| formula | space group | case | theory | result |
|---|---|---|---|---|
| orthorhombic ZrGeO4 | Cmmm, orthorhombic | - | HSE06@PBE | calculated smallest direct gap 3.229 eV |
| In2Ga4Se3S3 | - | 2D sheet | DFT (PBE) | hole mass (harmonic mean over directions) 2.627 m_e |
| RuCo5 | C2/m | -3% biaxial strain in the (100) plane | DFT (PBEsol) | lattice constant a 13.04 Å; lattice constant b 2.418 Å; lattice constant c 4.194 Å; density 10.51 g/cm³; mean distance to the nearest neighbour 2.405 Å; shortest distance from Co to its first shell of neighbours 2.399 Å |
| CuPt-ordered InAlP2 | - | - | TPSS | volume 23 Å³ per atom |